Calculated properties

| compound | symmetry | system | theory | remark | surface energy [J/m²] |
|---|---|---|---|---|---|
| α-silver antimony sulfide | C2/c | (101)-oriented surface | r²SCAN+rVV10 | - | 0.41 |
| Mg2 N8 Si5 | Pmn2$_1$ | (112)-oriented surface | r²SCAN | may be polar | 2.12 |
| Nb5 Ta4 Ti2 | P$\bar{1}$ | (11$\bar{2}$)-oriented surface | r²SCAN | - | 2.29 |
| Y3Fe4GaO12 | I-42d | (100) surface | r²SCAN+U | may be polar | 1.47 |
| Cu1 Ni1 Y1 | Pmma | (001)-oriented surface, without spin polarization | r²SCAN | - | 1.41 |
| LaTiO2N | I212121 | (103) surface | r²SCAN | - | 1.36 |
| clinopyroxene manganese metagermanate | - | (110)-oriented surface | r²SCAN+U | - | 0.76 |
| Zr6PtBi2 | P-62m | (10-10) surface | r²SCAN | - | 1.42 |
| Ga3AlO6 | P-1 | (010) surface | r²SCAN | - | 0.75 |
| O4 Pd2 Y1 | I4$_1$/a | (101)-oriented surface | r²SCAN | - | 1.62 |
| Ba1 Ca1 F7 Mo1 | P2$_1$/c | (110)-oriented surface | r²SCAN+U | - | 0.47 |
| Bi2 Li3 Rh2 | R$\bar{3}$m | (0001)-oriented surface | r²SCAN | - | 0.41 |
| half-Heusler MgCuBi | F-43m | (111) surface | GGA-PBEsol | - | 0.88 |
| Sn3SiO5 | Cc | (010) surface | r²SCAN | - | 0.67 |
| Cu4 Mg8 Y1 | I4/mmm | (101)-oriented surface | r²SCAN | - | 1.05 |
| MoTe | P63/m | (21-30) surface | GGA-PBEsol | - | 0.06 |